Calculated properties

Calculations on Fe6 Ga1 Ge1 [P-6m2, hexagonal] with r²SCAN yield a Ge quadrupolar coupling constant C<sub>Q</sub> (absolute value) of 2.18 MHz and a Ge NQR frequency ν<sub>NQR</sub> (highest line) of 0.364 MHz.